Ba2FeTaO6 (space group P4/mmm, No. 123), nitrogen-for-oxygen substitution (next to 1 Ta), doped with 8.33% nitrogen by PBE => lattice constant a 4.043 Å, lattice parameter c 8.404 Å, mean distance between the dopant and the closest atom 1.826 Å, ΔV_atom/V_atom -0.128 %
Si2CGe (space group Cm), neutral Ge-on-Si antisite (site 4 of 6), 36-atom cell by RPBE => D(E) averaged from about 0.4 eV below to about 0.4 eV above E_F 0.185 states/eV per atom